DFT results

formula; symmetry; case; experimental value; method; remark; work function [eV]
V₇Sn; I4/mmm; (100) surface, 8.5-Å-thick slab; -; r2SCAN; -; 4.6
NpSb; Fm-3m; (001) surface, 9.2 Å film; -; r2SCAN; -; 3.9
TaAu2Cu; P4/mmm; (110) surface, 6.2 Å film; -; PBEsol; -; 4.7
Ba5Ca; Amm2; (010) surface, 8.5 Å film; -; HSE06; -; 2.4
Mg3LaY2Ir3; Amm2; (010) surface, 6.3 Å film; -; PBEsol; -; 3.3
NbPdZn₂; P4/mmm; (110) surface, 8.1-Å-thick slab; -; HSE06; -; 4.3
Ni₃Sb₂As₂; P2₁/c; (010) surface, 9.5-Å-thick slab; -; BLYP; -; 4.2
WRh₃; Pmmn; (100) surface, 10.8-Å-thick slab; -; r2SCAN+SOC; -; 5.1
BaCa₄Zn; P4/mmm; (110) surface, 8.1-Å-thick slab; -; r2SCAN+SOC; -; 2.7
V₂Sn₂S₃Se₅; -; point defect Va_Se× (site 1 of 5) in a sheet, 36-site supercell; -; PBEsol; -; 5.4
Sr₃Al₂Sn₂; Immm; (100) surface, 4.5-Å-thick slab; -; HSE06; -; 2.8
Nb₂Co; I4/mcm; (101) surface, 7.7-Å-thick slab; -; PBEsol; -; 4.2
Ta₆Mo₅Co; Immm; (001) surface, 13.5-Å-thick slab; -; HISS; -; 4.9
Hf₂RhZn; P4/mmm; (110) surface, 7.0-Å-thick slab; -; PBEsol; -; 4.2
Zr₂PdAl; P4/mmm; (110) surface, 6.4-Å-thick slab; -; HSE06; -; 3.9
YNi4As2; P42/mnm; (001) surface, 7.5 Å film; -; PBEsol; -; 4.4
V4AgTe8; F-43m; (001) surface, 5.4 Å film; -; HSE06; doubtful; 5.7
RhCoPt2; R-3m; (11-20) surface, 6.7 Å film; -; HSE06; doubtful; 4.7
body-centered cubic Sr; -; (111) surface, 13.5-Å-thick slab; Sr (Fm-3m): work function = 2.74 eV (mean of literature values, surface cleanliness less certain); PBEsol; -; 2.5
YAgAl; P6̄2m; (101̄0) surface, 18.6-Å-thick slab; -; HSE06; -; 3.2
FeSn; -; (101̄1)-cut slab, thickness: approx. 8 Å; -; r2SCAN; doubtful; 4.5
LaCuIn; P6̄2m; (101̄0) surface, 19.3-Å-thick slab; -; AM05; -; 2.2
Zr₂CoNi; P2₁/m; (010) surface, 4.0-Å-thick slab; -; r2SCAN; -; 3.9
MgLa₂Y; C2/m; (100) surface, 5.2-Å-thick slab; -; PBEsol; -; 3.1
Y₂Au₂Sn; P4₂/mnm; (100) surface, 11.7-Å-thick slab; -; HSE06; -; 3.4
Hf₄NbC₂N₃; Cm; (010) surface, 4.5-Å-thick slab; -; r2SCAN+D3(BJ); -; 2.5
Ni₂AgAl₃; P3m1; (112̄0) surface, 6.9-Å-thick slab; -; HSE06; -; 4.2
FeCo5; P-62m; (10-10) surface, 11.1 Å film; -; r2SCAN; -; 4.5
Sc3BiTe2; I4/mmm; (110) surface, 8.8 Å film; -; TM; -; 3.4
YScAuAg; F4̄3m; (110) surface, 4.9-Å-thick slab; -; HSE06; -; 3.4
VHfNbC₃; P3m1; (112̄0) surface, 7.8-Å-thick slab; -; HSE12s; -; 3.7
MgZrPtPd; F4̄3m; (110) surface, 11.4-Å-thick slab; -; HSE06; -; 3.9